DFT results

We ran optB88-vdW//rev-vdW-DF2 on the reaction MoCl5* → MoCl4* + Cl* on Mo(321) precovered with 5.4 Si per nm² (1.11 nm² cell) (remark: the same calculation in rev-vdW-DF2 missed its lab check on clean surfaces' barriers; the clean surface was searched harder than the layer; the clean surface's value is doubtful) and found that its ΔE$_a$,app (covered − clean), with gas-phase reference states is 2.77 eV.
We ran r²SCAN on O diffusion along the Σ17 (410)[001] symmetric tilt grain boundary in fcc Cu (remark: this method missed its lab check) and found that its E$_m$ of interstitial O along [001] is 0.43 eV and its E$_m$ of interstitial O along [1$\bar{4}$0] is 1.33 eV.
When SiCl2OCH3 adsorbed on Si-terminated ZrSi2(021) (axes c < a < b) is calculated with optB88-vdW//rev-vdW-DF2 (remark: the same calculation in rev-vdW-DF2 missed its lab check), the ΔE$_{form}$ against gas-phase CH$_4$, H$_2$O, SiH$_4$, HCl and H$_2$ is -3.02 eV.
We ran DD-RSH-CAM on a Mn dopant on an Al site in tetragonal AlInP$_2$ in P$\bar{4}$m2, no. 115 (remark: this method missed its lab check) and found that its highest stable defect charge state is 0.00 e and its minimum stable charge q$_{min}$ is -1 e.
We ran r2SCAN on HSE06 geometries on C on O's site next to Sc on Hf's site in HfZrO4 in Pc (polar orthorhombic phase, Hf and Zr in alternate (001) planes, charge +2, spin 1/2, on the O site with 1 Hf and 2 Zr at a mean 2.11 Å, about C1 symmetry) and found that its total net spin on carbon atoms is 0.53 electrons, its total net spin on hafnium atoms is 0.00 electrons, its total net spin on oxygen atoms is 0.26 electrons, its total net spin on scandium atoms is 0.08 electrons and its total net spin on zirconium atoms is 0.12 electrons.
When C replacing Si near the interface of a SiO$_2$ overlayer on Si$_3$N$_4$ (1.8 Å into the amorphous SiO2 from interface 2, at a site bonded to 1 N + 3 O, Fermi level at the VBM of amorphous Si3N4, against graphite and Si) is calculated with HSE06 (remark: one site in one model; includes a wider rearrangement of the stack; not checked against measurements), the defect formation energy E$_f$ for q = 0 is 3.89 eV.
When the reaction cyclo[C(CH2CH3)CH2CH2CH2CH]* → cyclo[C(CH2CH3)CH2CH2CHCH]* + H* on Al-terminated NiAl(100) is calculated with r2SCAN+rVV10//rev-vdW-DF2 (remark: not checked against measurements), the surface reaction energy ΔE, each adsorbate in its own cell is -0.41 eV.
We ran RPBE//rev-vdW-DF2 on CH$_2$CHCHCH* → CHCHCHCH* + H* on Hf/N-terminated HfN(100) (remark: not checked against measurements) and found that its surface reaction energy ΔE, each adsorbate in its own cell is 0.17 eV.